HfTiGe$_{2}$ (space group Pmma), -3.6% uniaxial strain along [001], other dimensions held by WC => electronic DOS in a window of about ±0.2 eV centered on the Fermi energy 0.477 states/eV per atom
wurtzite-derived MgGeN$_{2}$ by vdW-DF-cx => CBM effective mass 0.23 mₑ
MgLi$_{2}$ (space group Fd$\bar{3}$m), +2% biaxial strain in the (001) plane by PBEsol => density ρ 1.046 g/cm^3, mean nearest-neighbour (NN) spacing 2.908 Å, minimum first-shell distance around Mg 3.201 Å, largest Mg–ligand distance in the first coordination shell 3.404 Å, ε$_{zz}$ (z normal to the (001) plane) -1.671 %
MgCdTe2 (space group P-4m2) by PBEsol => volume 34 Å³/atom
Pb$_{5}$CdTe$_{6}$ (space group C2/m) by PBEsol (remark: doubtful: the gap is so narrow that the bands may be inverted) => hole effective mass (harmonic mean over directions) 0.194 mₑ
Al$_{3}$PAs$_{2}$ (space group P3m1) by SevenNet-l3i5 (machine-learned potential) => wavenumber of the lowest-lying optical phonon at the Brillouin zone centre (negative if imaginary) 68.52 cm⁻¹
Pb$_{2}$BiTaO$_{6}$ (space group Amm2), +3% biaxial strain in the (100) plane, other dimensions held by PBEsol => strain energy E$_{s}$ 9.299 meV atom⁻¹, half-trace of the in-plane stress tensor (compression negative) 3.093 GPa
MoVTe$_{4}$ (space group P$\bar{6}$m2) by LDA => electronic DOS in a window of about ±0.2 eV centered on the Fermi energy 0.423 states/eV per atom, spin polarization near the Fermi level -14.74 %, maximum site-projected spin moment 0.713 μB
Al8O8TeSe3 (space group C2/m), at 7.5 GPa by PBEsol (remark: doubtful) => electronic DOS in a window of about ±0.4 eV centered on the Fermi energy 0.037 states/eV per atom
Hf$_{3}$ZrO$_{8}$ (space group I$\bar{4}$2m) by PBE (remark: doubtful: it includes the strain energy of another functional's geometry) => ΔE$_{f}$ -3.5 eV atom⁻¹
Ta2N2PCl (space group Pc), -1% biaxial strain in the (010) plane by PET-MAD-S 1.6 (machine-learned potential) => volume 14 Å³/atom
Mg$_{2}$ZnO$_{3}$ (space group P$\bar{3}$m1), -3% uniaxial strain along [0001] by HSE06@PBE => computed lowest direct bandgap 5.304 eV
ZnZrI6 (space group R3), +4.5% shear strain between [11-20] and [1-100] by PET-OMat-S+D3(BJ) (machine-learned potential) => strain energy E$_{s}$ -0.534 meV atom⁻¹, shear stress σ$_{s}$ -0.124 GPa
B1 RbCl, -3% biaxial strain in the (001) plane by PBE => strain energy E$_{s}$ 8.612 meV atom⁻¹, half-trace of the in-plane stress tensor (compression negative) -1.341 GPa
rhombohedral BaTiO$_{3}$ (space group R3m) by PBEsol => energy relative to the P4mm phase -1.33 meV atom⁻¹
PbHgSTe (space group R3m) by HSE06 => computed lowest direct bandgap 0.560 eV